Compound, Space group, Case, Functional, Remark, Stretching force constant between H and B (the nearest B) [eV/Å²], Stretching force constant between H and As (the nearest As) [eV/Å²], Stretching force constant between H and As (the 2nd to 4th nearest As) [eV/Å²]
cubic BAs, F-43m, "interstitial H, neutral, 1 unpaired electron", GGA-PBEsol, "from a small supercell, whose images affect the defect strongly; rough, as an atom is too loosely held to be harmonic", 13.2, 3.2, 1.2